Calculated properties

Formula; System; Method; Remark; Average cation Bader charge in cation layer 1 from the surface (averaged over both surfaces) [e]; Average cation Bader charge in cation layer 2 from the surface (averaged over both surfaces) [e]; Average cation Bader charge in cation layer 3 from the surface (averaged over both surfaces) [e]
t-HfO2 (101) slab in vacuum (P42/nmc, 5 cation layers); indexed on a 3.6 × 3.6 × 5.2 Å cell, with 1 × (O added as a peroxide) on each face per 45 Å² cell; r2SCAN+rVV10; not checked against measurements; 2.66; 2.68; 2.68